DFT results

According to r2SCAN+rVV10, the initially bare amorphous Al2O3 surface after substitution of 2 F for each of 5.4 O atoms per nm² (periodic surface cell, 1.11 nm² in area) (remark: a rebuilt layer, which a real surface needn't reach; from a provisional projection; one patch of a glass that a learned potential made; the slab may be too thin) has a mean ICOHP of the intact back bonds to O before the modification (lifted surface Al bonded to 2 F of the added atoms) of -6.30 eV and a mean ICOHP of the intact back bonds to O after the modification (lifted surface Al bonded to 2 F of the added atoms) of -5.65 eV.

According to r2SCAN+rVV10, initially clean rutile GeO2(110) with 2.8 adsorbed HCl molecules per nm² (periodic surface cell, 1.07 nm² in area) (remark: from a provisional projection; sensitive to the slab's thickness) has a mean ICOHP of the intact back bonds to O before the modification (surface Ge bonded to 1 Cl of the added atoms) of -6.25 eV and a mean ICOHP of the intact back bonds to O after the modification (surface Ge bonded to 1 Cl of the added atoms) of -5.27 eV.

According to r2SCAN+rVV10, SrO-terminated tetragonal SrTiO3(001), initially bare, with 2.5 O per nm² each replaced by 2 Cl (periodic surface cell, 1.21 nm² in area) (remark: a rebuilt layer, which a real surface needn't reach; from a provisional projection) has a mean ICOHP of the intact back bonds to O before the modification (surface Sr bonded to 2 Cl of the added atoms) of -0.61 eV and a mean ICOHP of the intact back bonds to O after the modification (surface Sr bonded to 2 Cl of the added atoms) of -0.61 eV.